First-principles data

[DFT-PBEsol] BiPd6O8 (Fm-3m, cubic), neutral V_Pd, 30-atom cell, from the pure elements: defect formation energy = 0.7 eV
[DFT-HSE06] Hf3P (I-4, tetragonal), Ti_Hf (14-fold site), 4.17% Ti: density of states within about 0.4 eV of the Fermi level = 0.449 states/eV per atom
[r2SCAN+rVV10] CoIr3La2Si4 (P-4m2, tetragonal), Zr_La, 1 in 6 (remark: doubtful: it includes the strain energy of another functional's geometry): substitution energy = 0.6 eV
[DFT-r2SCAN] Ni6ScP4 (P-6m2, hexagonal), neutral H_i, 33-atom cell: density of states within about 0.4 eV of the Fermi level = 0.464 states/eV per atom
[PET-MAD-S 1.6+D3(BJ) (machine-learned potential)] InSbSe3 (Cmc21, orthorhombic), ultrathin sheet, 1 layer: energy of formation = -0.4 eV per atom
[DFT-HSE06] Mg6CdZnO8 (C2/m), neutral O vacancy (site 3 of 4), 32-atom cell, from the pure elements: defect formation energy = 4.5 eV
[PET-OMAD-S (machine-learned potential)] Ti2NbIn (Fm-3m): bulk modulus = 125 GPa
[DFT-HSE06] BaHAt (P4/nmm, tetragonal), neutral V_H, 24-atom cell, from the pure elements (remark: doubtful: it includes the strain energy of another functional's geometry): defect formation energy = 1.1 eV
[DFT-HSE06] PdHfSb (Pnma, orthorhombic), Bi_Sb, 1 in 8: density of states within about 0.4 eV of the Fermi level = 0.300 states/eV per atom
[DFT-r2SCAN] Co8Rh(100) slab (I4/mmm, tetragonal), 14.9 Å film: work function = 4.4 eV
[DFT-r2SCAN] Mg2Cd2HgSSe4 (Pm): mean electron mass = 0.12 electron masses
[DFT (LDA)] Nb2TaSe6H3 (Cm, monoclinic): theoretical band gap = 1.1 eV